At the HSE06 level, the point defect Vac_Y⁰ (20-fold site) in Y₃Ir₇Ni₂ in C2/m, no. 12 (36-atom supercell, elemental reference states) (remark: doubtful: it includes the strain energy of another functional's geometry) shows an E_f of 5.94 eV. According to r2SCAN+rVV10, the point defect Ni_Co⁰ (site 1 of 2) in Co₃Ni₄Cu in P2/m, no. 10 (32-atom supercell, elemental reference states) (remark: doubtful: it includes the strain energy of another functional's geometry) has an E_f of -0.07 eV. According to LDA, the Ag₂SnTiS₄ (110) surface in Pmn2₁, no. 31 (thickness t = 10.5 Å) (remark: doubtful: it includes the strain energy of another functional's geometry) has a surface formation energy of 0.23 J m-2. At the r2SCAN+SOC level, Ta₃Mo₅ in I4mm, no. 107 shows an electronic density of states near the Fermi level (within about 0.2 eV) of 0.467 states/eV per atom. At the r2SCAN level, Sr₄In₃AuN₄ in I4mm, no. 107 shows an electronic density of states near the Fermi level (within about 0.4 eV) of 0.336 states/eV per atom and a ΔH_mix relative to SrInN (P4/nmm) and SrAuN (P4/nmm) of -23.32 meV/atom. At the PET-OMAD-S (machine-learned potential) level, the InAlTe₃ (010) surface in Cc, no. 9 (thickness t = 12.9 Å) shows a surface formation energy of 0.33 J m-2. According to PBEsol, Rh₃Pt in I4/mmm, no. 139 (remark: doubtful: it relaxed to a cell whose proportions differ from the given one's by over 8%) has a K0 of 295 GPa. At the TM level, an atomically thin sheet of InGeTe₃ in R3̄, no. 148 (2L) shows an EA of 4.27 eV. According to r2SCAN, the Ag₂Te₃ (001) surface in Immm, no. 71 (thickness t = 9.9 Å) (remark: doubtful) has an electron work function of 5.04 eV. At the HSE06 level, the point defect Vac_Mg⁰ (8-fold site) in Mg₄Rh₂AuCu in R3̄m, no. 166 (32-atom simulation cell) shows an electronic density of states near the Fermi level (within about 0.4 eV) of 0.302 states/eV per atom. According to r2SCAN, Hf₄S₃Se₃Te₂ in P1, no. 1 has an electronic density of states near the Fermi level (within about 0.4 eV) of 0.147 states/eV per atom. At the PBEsol level, the point defect Bi_Sb (3-fold site) in Ra₃Mg₂Sb₄ in C2/m, no. 12 (substituted fraction x = 1/16) shows a ΔE_sub of 0.30 eV.